DFT results

We ran ωB97M-V/SMD//B3LYP-D4 on the Si–Si cleavage step in silicon wet etching by aqueous HF/acetic acid (cluster model Si(SiH₃)(OH)₂-SiH₃) (3 further explicit waters, etchant at 1 mol/L, its parts already together, associative path) (remark: this method missed its lab check) and found that its ΔE‡_elec(gas) contribution to ΔG‡ (25 °C) is 65.3 kJ/mol, its continuum solvation contribution to the Gibbs energy of activation at 25 °C is -56.0 kJ/mol, its ΔZPE term of the free-energy barrier ΔG‡ at 25 °C is 2.1 kJ/mol, its thermal correction to ΔH‡ at 25 °C (ZPE not included) is -1.0 kJ/mol and its −TΔ‡S (25 °C) is 56.3 kJ/mol.
We ran r2SCAN ΔSCF on r2SCAN+rVV10 geometries on an O atom (in C6H19GaHfN3O2; bonded to H and Ga; accepting an H bond from O) of the adsorbed product of the step Ga-O-H* + Hf(NMe2)4 → Ga-O-Hf(NMe2)3* + HNMe2 (earlier: GaMe3 binds at O-H and loses Me as CH4, then H2O replaces the grafted group's Me with OH, releasing CH4 (twice)) on (101)-oriented α-cristobalite SiO₂ with a single-silanol surface concentration of 4.9 × 10¹⁴ cm⁻² (coverage 0.61 per nm²) (remark: its lab check passed, but had no case like this; the product may have lower forms) and found that its EB(O 1s) (adsorbate-free surface E_vac = 0, calibrated to one experimental line) is 537.94 eV, its binding energy offset of the oxygen 1s photoemission peak from the substrate's own peak is -0.03 eV, its initial-state O 1s chemical shift referenced to the substrate signal is -0.16 eV and its ΔBE_final(O 1s) vs. substrate peak is 0.13 eV.
We ran LAK ΔSCF on r2SCAN geometries on a random atom in amorphous InGaZnO₄ generated with a cooling rate of 270 K/ps (defect-free) (remark: not checked against measurements; a learned potential made the glass) and found that its O 1s ⟨ΔEb⟩ over 64 sites (zero at the mean O binding energy of the film without defects) is 0.04 eV, its lowest of 64 site-resolved oxygen 1s binding-energy shifts, with the oxygen mean in the defect-free film taken as zero is -1.12 eV, its O 1s core-level binding energy shift relative to the O average in the defect-free film (maximum over 64 sites) is 1.18 eV, its site-to-site variation (1σ) in the O 1s core-level shift across 64 sites is 0.45 eV, its O 1s core-level binding energy shift relative to the O average in the defect-free film, averaged over the 3 sites bonded to 2 Ga and 1 Zn is 0.29 eV and its O 1s BE shift vs. the defect-free film's O mean (average of the 4 sites with 3 Ga as bonded neighbors) is 0.42 eV.
We ran r2SCAN on an O atom (bonded to 1 In, 1 Ga and 1 Zn at 1.82 to 2.08 Å) in amorphous phase of In-Ga-Zn-O with 1:1:4 cation stoichiometry (defect-free, quenched sample 4) (remark: such values missed their lab check; a learned potential made the glass) and found that its nuclear quadrupole coupling constant C_Q of ¹⁷O is 5.12 MHz and its EFG asymmetry parameter η is 0.56.
When the gas-phase reaction SnMe3(NMe2) → SnMe2(NMe2) + Me is calculated with ωB97M(2)//PBE0-D3(BJ), the bond dissociation energy at 298 K (as an enthalpy) is 282.4 kJ/mol.
We ran HSE06 on r2SCAN geometries on an O atom (bonded to 3 In and 1 Ga; to 2 In and 1 Ga without the defect; 3.71 Å from the defect) at an O vacancy (charge +2; the missing O was bonded to 1 In, 1 Ga and 2 Zn; nearest metals Zn at 1.9 Å, In at 2.4 Å, Zn at 2.8 Å, Ga at 2.8 Å and Ga at 3.6 Å) in amorphous phase of In-Ga-Zn-O with 2:1:1 cation stoichiometry (remark: such values missed their lab check; a learned potential made the glass; includes a lasting rearrangement of the glass) and found that its nuclear quadrupole coupling constant C_Q of ¹⁷O is -4.27 MHz.
When the gas-phase dissociation AcOnBu⁻ (in loosely held pieces) → nBu + OAc⁻ (parent molecule: butyl acetate) is calculated with ωB97M-V//ωB97X-D3(BJ) (remark: not checked against measurements; the ion is at best metastable), the dissociation energy D_0 is 0.38 eV.
When the reaction N-H* + Si(nPr)(OMe)3 → N-Si(nPr)(OMe)2* + MeOH (Si(nPr)(OMe)3 = trimethoxy(propyl)silane) on AlN(0001), with NH2 on three in four of the top Al atoms and NH3 on the rest (1.00 nm² cell, gas at 10 Pa) is calculated with transition-state theory on ωB97M-V//r2SCAN+rVV10 (remark: r2SCAN+rVV10 missed its lab check on sticking probabilities; a higher saddle may lie on the way; the polar slab has an unscreened field), the log10(r_net / s⁻¹) per site at 150 °C, competing reactions neglected is -14.8, the log10(r_net / s⁻¹) per site at 250 °C, competing reactions neglected is -12.8, the log10(r_net / s⁻¹) per site at 350 °C, competing reactions neglected is -11.5 and the log10(r_net / s⁻¹) per site at 450 °C, competing reactions neglected is -10.5.
We ran r2SCAN on gallium arsenide (GaAs) (space group F4̄3m, No. 216) (in shear on (111) along [11-2], other stresses relaxed) and found that its τ_true(γ = 42%) is 6.32 GPa and its τ_true(γ = 45.5%) is 6.23 GPa.
We ran RPBE on a symmetric Σ5 [001] tilt grain boundary on the (310) plane of CsCl-type RuAl containing Mo in place of Al (1.18 solute atoms per nm²) (remark: not checked against measurements; the solute's site lies off the boundary plane) and found that its most-stable-site segregation energy, bulk RuAl same-site reference, negative when bound is 0.35 eV.
When the reaction Al(EtCp)(CH3)* → Al(CH3)* + (EtCp)* on Al/Co-terminated CoAl(110) is calculated with r2SCAN+rVV10//rev-vdW-DF2 (remark: this method puts whole depositions too far uphill; the slab's lower magnetic state isn't used), the reaction energy relative to isolated adsorbed species, without coadsorbate interactions is 0.18 eV.
When an unsupported 10-cation-layer slab model of the rutile (P42/mnm) TiO₂ (001) surface (2×2 cell, with 12 H2O taken up on each face per 84 Å² cell) is calculated with r2SCAN+rVV10 (remark: this method missed its lab check), the surface energy σ (mean of both faces, relative to the crystal and free H2O at 0 K) is -0.8 J/m2 and the adsorption energy per H₂O relative to the bare film (negative if favorable) is -1.101 eV.
When a free-standing (010) film of 2 cation layers cut from monoclinic (P21/c) ZrO2 (bare) is calculated with r2SCAN+rVV10 (remark: not checked against measurements; it may have no barrier to the lower form; only metastable; the k-mesh can miss a band edge), the electron affinity (E_vac − bulk EC), higher-E_vac face is 3.44 eV and the EA (bulk band edge, lower-vacuum-level surface) is 3.40 eV.
We ran DD-r2SCAN on As on the Ga site (As_{Ga}) in α-gallium nitride (net spin 1 μB at charge +1 and 0 μB at charge 0) (remark: one charge is never the lowest (negative U); such values missed their lab check) and found that its full width at half maximum of the emission band at 0 K for hole capture at charge 0 is 0.48 eV.
When the elementary step NH₃(ad) → NH₂(ad) + H(ad) on acac-modified Ir(111) (ligand density 3.1 nm⁻²) (1.61 nm² cell, acac: acetylacetonate) is calculated with harmonic transition-state theory on optB88-vdW//rev-vdW-DF2 (remark: the same calculation in rev-vdW-DF2 missed its lab check on clean surfaces' barriers; the layer has a lower arrangement that the search missed; the layer rearranges into a lower form than its reference; the search may have missed a lower arrangement of the layer), the log10 γ (reaction probability per gas-phase collision with the surface, no blocking by the layer, 300 °C) is -6.9.
We ran r2SCAN+rVV10 on a full inhibitor layer of bis(dimethylamino)dimethylsilane (bound by SiMe2(NMe2)2 + H* → SiC4H12N* + C2H7N) on amorphous-like RuO₂ layer on Ru(0001) with 3.8 surface OH per nm² (modelling Ru's native oxide) (1.57 nm² cell, 1.9 molecules per nm²) (remark: its electronic state is in doubt; one patch of a glass that a learned potential made) and found that its average silicon–oxygen distance for the bonds that attach the adsorbate to the surface is 1.67 angstrom, its average nitrogen–ruthenium distance for the bonds that attach the adsorbate to the surface is 2.15 angstrom, its average Bader charge on each molecule's largest adsorbed fragment is 0.99 e and its inhibitor-induced change in the dipole moment of the cell, relative to the uninhibited surface, positive if its positive end points away from the surface is 0.93 e Å.
When a reaction intermediate of In(CH₃)₃ + AlI₃ → In(CH₃)₂I + Al(CH₃)I₂ (ligand exchange, gas phase) (singlet, with both the old and the new bonds, off the path) is calculated with ωB97X-D3(BJ), the indium–carbon distance for the bond that the reaction cleaves is 2.59 angstrom, the In-C Mayer bond order (bond broken by the reaction) is 0.28, the aluminum–iodine distance for the bond that the reaction cleaves is 2.62 angstrom, the Al-I Mayer bond order (bond broken by the reaction) is 0.71, the d(In–I) for the bond formed by the reaction is 2.80 angstrom and the In–I Mayer BO (bond made in the reaction) is 0.56.
When an adatom of W on free-standing monolayer 2H-MoSe2 is calculated with r2SCAN+rVV10, the q at EF = E_VBM + Eg/2 is 0.00 e.
When interstitial Ni inside the layer in free-standing monolayer GaSe is calculated with rev-vdW-DF2 (remark: not checked against measurements), the defect formation energy in the neutral charge state, with the Ni chemical potential set by fcc Ni is 0.84 eV.
We ran r2SCAN + a Boltzmann size-effect model on tetragonal YC2 (space group I4/mmm) ((001) top surface, current along [100], single crystal with fully diffuse surfaces) (remark: not checked against measurements; its bulk resistivity comes from a calculation that missed its lab check) and found that its resistivity at 295 K for a film thickness of 5 nm is 30.4 uOhm cm, its resistivity at 295 K for a film thickness of 10 nm is 24.0 uOhm cm and its resistivity at 295 K for a film thickness of 20 nm is 20.6 uOhm cm.
When an O atom (bonded to 1 In and 2 Ga; 3.74 Å from the defect) (the higher in coupling of 2 such) at interstitial H (charge +1; as a hydroxyl; nearest metals Ga at 2.3 Å, Ga at 2.3 Å, Ga at 2.5 Å, Ga at 2.9 Å and In at 3.2 Å) in amorphous ternary oxide containing indium and gallium in a mole ratio of 1 to 1 is calculated with r2SCAN (remark: such values missed their lab check; a learned potential made the glass), the nuclear quadrupole coupling constant C_Q of ¹⁷O is 5.32 MHz and the EFG asymmetry parameter η is 0.18.
We ran PBEsol on the A step (close-packed, with a square microfacet) on the (111) surface of CoSi2 (fluorite structure, unreconstructed, terrace ending in a whole Si-Co-Si layer, one layer high, from the vicinal (112) surface with terraces 8.7 Å wide, second lowest-energy edge termination in PBEsol at midway chemical potentials, whose least coordinated atom is Si with 5 neighbours, stoichiometric, for the Si atom with 9 neighbours within 2.76 Å) and found that its outward displacement from the bulk position normal to the vicinal surface is 0.03 angstrom and its average relative bond-length change Δd/d_bulk is -0.8 %.
When an Al atom (bonded to 3 C, and to O of the surface) of intact adsorbed AlEt3 on a-HfO₂ (6.7 OH/nm²) (coverage 0.84 per nm²) is calculated with HSE06 ΔSCF on r2SCAN+rVV10 geometries (remark: its lab check passed, but had no case like this; one small patch, and a learned potential made the glass; its calibration, in a metal, may not carry over), the EB(Al 2p3/2) (adsorbate-free surface E_vac = 0, calibrated to one experimental line) is 76.18 eV.
When Ge on the Al site (Ge_{Al}) in sapphire (alumina) (charge -3, Ge relaxed off the site, no free-carrier scattering, 1e20 defects/cm³) is calculated with HSE06 (partly with r2SCAN force constants) + T-matrix and Boltzmann transport (remark: the same calculation in r2SCAN missed its lab check on dopants that give free carriers; the defect's scattering is probably a little low; may not be converged in the phonon mesh), the lattice thermal conductivity perpendicular to the c axis at room temperature is 21.8 W/m-K and the κph(300 K) along c is 21.6 W/m-K.